DFT results

We ran r2SCAN+rVV10 on the (001) face of KPrSiS<sub>4</sub> (P2<sub>1</sub>) (terminated by K over S, from the bulk band edges) (remark: 4f levels left out) and found that its electron affinity χ is 1.66 eV.
We ran r2SCAN with HSE06 band edges on Tl at the Pb position in tetrabasic lead sulfate (Pb<sub>5</sub>O<sub>4</sub>(SO<sub>4</sub>)) (Wyckoff position 4e at (0.38, 0.06, 0.62)) and found that its no. of unpaired electrons for defect charge +1 is 0.00, its no. of unpaired electrons for defect charge 0 is 1 and its no. of unpaired electrons for defect charge -1 is 0.00.
When the (111) surface of Na2Mn(SO4)2 (C2/c) (ending in Na over O) is calculated with r2SCAN+U, the local magnetic moment of the topmost Mn atoms is 4.18 μB.
When the (11-3) face of double perovskite NaNd<sub>2</sub>IrO<sub>6</sub> (terminated by O over 2 O) is calculated with r2SCAN (remark: 4f moments left out), the local magnetic moment of the topmost Ir atoms is 0.89 μB.